Crystal & Space group & Case & Functional & Result \\
\hline
α-Al$_2$O$_3$ & R$\bar{3}$c & germanium–vacancy complex (Ge$_{Al}$–V$_{Al}$), charge -1, spin 1/2, about C1 symmetry & DD-PBE0 on HSE06 geometries & spin population summed over all Al atoms -0.02 electrons; spin population summed over all Ge atoms 0.00 electrons; spin population summed over all O atoms 1.02 electrons \\
N$_2$OSi$_2$ & Cmc2$_1$ & aluminum substituting for silicon (Al$_{Si}$), charge +1, spin 1, about C1 symmetry & r2SCAN on HSE06 geometries & spin population summed over all Al atoms -0.01 electrons; spin population summed over all N atoms 1.84 electrons; spin population summed over all O atoms 0.21 electrons; spin population summed over all Si atoms -0.03 electrons \\
aluminum nitride (AlN) & - & carbon–vacancy complex (C$_{N}$–V$_{N}$), charge +3, spin 1/2, about Cs symmetry & HSE & spin population summed over all Al atoms 0.11 electrons; spin population summed over all C atoms 0.64 electrons; spin population summed over all N atoms 0.24 electrons \\